Simulation summary

Within PET-OMat-S (machine-learned potential), tetragonal RuCo4Ga3 in P4/mmm is found to have a lowest Γ-point phonon frequency excluding acoustic modes (imaginary reported as negative) of 86.00 cm⁻¹. Within PET-OMat-S+D3(BJ) (machine-learned potential), triclinic ordered WS1.5Te0.25Se0.25 in P1 is found to have a lowest Γ-point phonon frequency excluding acoustic modes (imaginary reported as negative) of 104.4 cm⁻¹.